1. tetragonal BeSe [P4/nmm, #129], -0.5% [100] uniaxial strain: HSE06+D3 calculated minimum direct band gap 3.566 eV, total energy per atom referenced to zero strain 0.224 meV per atom, uniaxial tensile stress (negative in compression) -0.663 GPa; vs experiment: unstrained BeSe (zincblende, F-43m): smallest direct gap 5.5 eV (direct gap at zone centre)